Computed values

compound & symmetry & system & method & work function Φ [eV] \\
\hline
Nb3S4 & P-3m1, no. 164 & 2D sheet, 1 layer & rVV10 & 5.8 \\